Calculated properties

a 3-layer stack of MoSe2 in AbA BcB AbA stacking, sites lettered from the bottom, anions in capitals, doped by two symmetric gates, carriers at 300 K, atoms held fixed | rev-vdW-DF2 with spin-orbit coupling (remark: not checked against measurements) | share of the carriers on layer 1 from the bottom with 1×10¹³ electrons per cm²: 0.30 | share of the carriers on layer 2 from the bottom with 1×10¹³ electrons per cm²: 0.40 | share of the carriers on layer 3 from the bottom with 1×10¹³ electrons per cm²: 0.30 | share of the carriers on layer 1 from the bottom with 3×10¹³ electrons per cm²: 0.32 | share of the carriers on layer 2 from the bottom with 3×10¹³ electrons per cm²: 0.36 | share of the carriers on layer 3 from the bottom with 3×10¹³ electrons per cm²: 0.32
3-layer stack of InSe in AbbA CaaC AbbA stacking, stacking listed bottom to top, anions in uppercase, symmetric dual-gate doping, electronic temperature 300 K, fixed atomic positions | rev-vdW-DF2 with spin-orbit coupling (remark: not checked against measurements) | share of the carriers on layer 1 from the bottom with 1×10¹³ electrons per cm²: 0.33 | share of the carriers on layer 2 from the bottom with 1×10¹³ electrons per cm²: 0.34 | share of the carriers on layer 3 from the bottom with 1×10¹³ electrons per cm²: 0.33 | share of the carriers on layer 1 from the bottom with 3×10¹³ electrons per cm²: 0.33 | share of the carriers on layer 2 from the bottom with 3×10¹³ electrons per cm²: 0.33 | share of the carriers on layer 3 from the bottom with 3×10¹³ electrons per cm²: 0.33
3-layer stack of H-MoTe2 in AbA BcB CaC stacking, stacking listed bottom to top, anions in uppercase, symmetric dual-gate doping, electronic temperature 300 K, fixed atomic positions | rev-vdW-DF2 with spin-orbit coupling (remark: not checked against measurements) | share of the carriers on layer 1 from the bottom with 1×10¹³ electrons per cm²: 0.41 | share of the carriers on layer 2 from the bottom with 1×10¹³ electrons per cm²: 0.43 | share of the carriers on layer 3 from the bottom with 1×10¹³ electrons per cm²: 0.17 | share of the carriers on layer 1 from the bottom with 3×10¹³ electrons per cm²: 0.40 | share of the carriers on layer 2 from the bottom with 3×10¹³ electrons per cm²: 0.40 | share of the carriers on layer 3 from the bottom with 3×10¹³ electrons per cm²: 0.20
few-layer WSe2 (N = 3) in the AbA CaC AbA configuration, stacking listed bottom to top, anions in uppercase, symmetric dual-gate doping, electronic temperature 300 K, fixed atomic positions | rev-vdW-DF2 (remark: not checked against measurements) | share of the carriers on layer 1 from the bottom with 1×10¹³ electrons per cm²: 0.24 | share of the carriers on layer 2 from the bottom with 1×10¹³ electrons per cm²: 0.51 | share of the carriers on layer 3 from the bottom with 1×10¹³ electrons per cm²: 0.24 | share of the carriers on layer 1 from the bottom with 3×10¹³ electrons per cm²: 0.27 | share of the carriers on layer 2 from the bottom with 3×10¹³ electrons per cm²: 0.46 | share of the carriers on layer 3 from the bottom with 3×10¹³ electrons per cm²: 0.27